DFT results

4H-tin(IV) sulfide (under 3 GPa) was studied in r2SCAN+D3(BJ), where its volumetric change equals -7.434 %.
Within r2SCAN, ordered Mg₀.₅Zn₀.₅O (P3m1) is found to have a cell length a of 3.260 Å, a unit-cell edge length c of 10.28 Å, a density of 4.271 g cm⁻³, an average distance from each atom to its closest neighbor of 1.971 Å, a shortest O–X distance (X in the first shell) of 1.960 Å and a distance from oxygen to the furthest atom in its first coordination sphere of 1.992 Å.
Within PET-OMAD-S (machine-learned potential), VTiWSi₆ (P2) (remark: without LO-TO splitting) is found to have a highest-frequency Γ mode without LO–TO splitting of 424 cm⁻¹.
Within HSE06, Ga5P2As2Sb (Imm2) is found to have a calculated direct band gap of 1.243 eV.